First-principles data

Within RPBE//rev-vdW-DF2, CH<sub>3</sub>N(CH<sub>3</sub>)CH<sub>2</sub>CH<sub>2</sub>N on the Al-terminated (10-11) surface of Ni<sub>2</sub>Al<sub>3</sub> (remark: the same calculation in rev-vdW-DF2 missed its lab check) is found to have a formation energy taking CH<sub>4</sub>(g), NH<sub>3</sub>(g) and H<sub>2</sub>(g) as reference states of 3.95 eV.
Within HSE06, interstitial H in amorphous In-Ga-Zn oxide (In:Ga:Zn = 4:1:1) (mean over 3 sites with 2 In + 1 Ga around the hydroxyl's O, Fermi level at the conduction band minimum, against ½H2) (remark: a learned potential made the glass; not checked against measurements) is found to have a formation energy in charge state +1 of -1.17 eV.
Si on C's site near the interface of nitrided SiO2 on 4H-SiC(11-20) (6.8 Å into the 4H-SiC from interface 2, at a site bonded to 4 Si, Fermi level at the VBM of 4H-SiC, against Si and graphite) was studied in HSE06 (remark: one site in one model; not checked against measurements), where its defect formation energy in charge state +2 equals 4.05 eV, its defect formation energy in charge state +1 equals 3.92 eV and its defect formation energy in charge state 0 equals 4.22 eV.
Within HSE06, N on O's site near the interface of amorphous Al2O3 on amorphous InGa3Zn2O8 (6.3 Å into the amorphous InGa3Zn2O8 from interface 1, at a site bonded to 1 Ga + 2 In + 1 Zn, Fermi level at the VBM of amorphous InGa3Zn2O8, against N2 molecules and O2 molecules) (remark: one site in one model; not converged with the cell's size; not checked against measurements) is found to have a defect formation energy in charge state +1 of 2.46 eV.
Within HSE06, H interstitial near the a-Al<sub>2</sub>O<sub>3</sub>/β-Ga<sub>2</sub>O<sub>3</sub>(-201) interface (0.2 Å into the β-Ga2O3 from interface 1, bonded to 1 O at charge +1, bonded to 3 Al at charge -1, Fermi level at the VBM of β-Ga2O3, against H2 molecules) (remark: one site in one model; not checked against measurements) is found to have a defect formation energy in charge state 0 of 2.72 eV and a defect formation energy in charge state -1 of 5.49 eV.
Rh(acac) adsorbed on Rh(100) (acac: acetylacetonate) was studied in r²SCAN+rVV10//rev-vdW-DF2 (remark: the same calculation in rev-vdW-DF2 missed its lab check), where its formation energy referenced to solid Rh and gas-phase CH<sub>4</sub>, H<sub>2</sub>O and H<sub>2</sub> equals 4.72 eV.
SiH<sub>3</sub> on PtSi(011) (axes b < a < c), Si termination, precovered with 17.7 Pt per nm² (1.58 nm² cell) was studied in rev-vdW-DF2 (remark: this method missed its lab check on clean surfaces; a bond is so stretched that an adsorbate may be little more than its pieces), where its formation energy referenced to gas-phase SiH<sub>4</sub> and H<sub>2</sub> equals -1.73 eV and its coverage-induced change in adsorption energy from the clean surface (positive if weaker) equals -0.83 eV.
interstitial H near the interfaces of Hf<sub>0.5</sub>Zr<sub>0.5</sub>O<sub>2</sub> on an interfacial SiO<sub>2</sub> layer on Si(001) (1.3 Å into the amorphous SiO2 from interface 1, the upper (001) face of Si against SiO2, bonded to 1 Si at charge +1, bonded to 1 Si at charge -1, Fermi level at the VBM of Si, against H2 molecules) was studied in HSE06 (remark: one site in one model; not converged with the cell's size; its depth differs with its charge; not checked against measurements), where its defect formation energy in charge state -1 equals 1.79 eV.
Al(CH<sub>3</sub>) on the Al-precovered (9.9 atoms nm⁻²), Al/Rh-terminated RhAl(110) surface (1.01 nm² cell) was studied in optB88-vdW//rev-vdW-DF2 (remark: the same calculation in rev-vdW-DF2 missed its lab check on clean surfaces), where its E<sub>form</sub> (ref. Al(s), CH<sub>4</sub>(g), H<sub>2</sub>(g)) equals -0.42 eV and its coverage-induced change in adsorption energy from the clean surface (positive if weaker) equals 0.61 eV.
CH3CHI adsorbed on Mo(110) precovered with 5.3 I per nm² (1.12 nm² cell) was studied in r²SCAN+rVV10//rev-vdW-DF2 (remark: the same calculation in rev-vdW-DF2 missed its lab check on clean surfaces; the layer rearranges into a higher form than its reference, and a lower one may exist), where its formation energy taking CH<sub>4</sub>(g), HI(g) and H<sub>2</sub>(g) as reference states equals 1.66 eV.
Within rev-vdW-DF2, atomically adsorbed hydrogen on O-covered RuAl(100) (Al-terminated, initial O coverage 22.3 per nm²) (1.07 nm² cell) (remark: this method missed its lab check on clean surfaces; the surface itself rearranges; may include a further rebuilding of the surface) is found to have a ΔE<sub>f</sub> (vs. H<sub>2</sub>(g)) of -0.02 eV.
a SiBrI<sub>2</sub> surface species on tetragonal MoSi<sub>2</sub>(110) with Mo and Si in the outermost layer was studied in RPBE//rev-vdW-DF2 (remark: the same calculation in rev-vdW-DF2 missed its lab check; some starts fell apart, so it may be short-lived), where its formation energy referenced to gas-phase HBr, SiH<sub>4</sub>, HI and H<sub>2</sub> equals -3.38 eV.